[PET-OMat-S+D3(BJ) (machine-learned potential)] Mg3Cd2ZnS6 [No. 156]: formation energy = -1.11 eV per atom